Computed values

| Compound | Space group | Case | Theory | Least direct gap by G0W0 from r2SCAN [eV] | Excess of the least direct gap over the band gap by G0W0 from r2SCAN [eV] |
|---|---|---|---|---|---|
| Ge3As2S3 | Pmn21 | start: r²SCAN | G₀W₀@r²SCAN | 1.39 | 0.16 |
| La2SnBr2 | R-3m | - | G₀W₀@r²SCAN | 0.77 | 0.36 |
| Li6MgBr6Cl2 | Fm-3m | start: r²SCAN | G₀W₀@r²SCAN | 7.85 | 0.00 |
| Rb4Au3Cl | Im-3m | start: r²SCAN | G₀W₀@r²SCAN | 2.65 | 0.00 |
| VSbO4 (vanadium antimonate) | C2/c | - | G₀W₀@r²SCAN | 3.24 | 0.03 |
| Ra2SrHf3O9 | Fmmm | start: r²SCAN | G₀W₀@r²SCAN | 5.83 | 0.00 |
| Li4Ca3(CO3)5 | C2 | - | G₀W₀@r²SCAN | 8.86 | 0.31 |
| In2TeSe2 | I41md | start: r²SCAN | G₀W₀@r²SCAN | 2.67 | 0.00 |